DFT results

Formula; Space group; System; Method; Remark; Computed largest gap near E_F [eV]; Computed energy gap between occupied and unoccupied states [eV]; experiment
Al2Mg3Se6; R3, No. 146; Cu on the Mg site (Cu_Mg), 1 in 9; TASK; -; 3.359; 0.418; -
Zn3Cd3SSe5; P1, No. 1; neutral Se vacancy defect (v_Se) (site 2 of 5), 24-atom cell; WC; -; 1.279; 1.279; -
ilmenite SnCdO3; -; Ag on the Sn site (Ag_Sn), 12.5% Ag; LDA; -; 0.749; 0.000; undoped SnCdO3 (ilmenite, R-3): band gap = 3.07 eV
V3Ta3O13; Cm, No. 8; S on the O site (S_O) (site 12 of 13), 1 in 26; sX-LDA; doubtful: the cells may differ in a second way, such as a distortion that only some of them made, so their differences needn't come from the stated change; 2.809; 2.809; -